Crystal; Symmetry; Method; Theoretical band-gap energy [eV]
HfRuTiSi2; I-4m2; LDA; 0.00
Zr2Zn3In; Pmm2; HSE12s; 0.00
CaTlInBr4; Cm; GW (G0W0@HSE06); 4.56
SrNiCu2; R-3m; LDA; 0.00